crystal	case	functional	EA [eV]
post-perovskite calcium metastannate	(110) facet, d<sub>slab</sub> = 6.0 Å	r2SCAN+D3(BJ)-ATM	3.1